Simulation summary

[DFT (r2SCAN)] Cu2MnSiS3Te (Cm) (remark: not the ground state): mean Mn-site bond distance (CN = 4) = 2.511 Å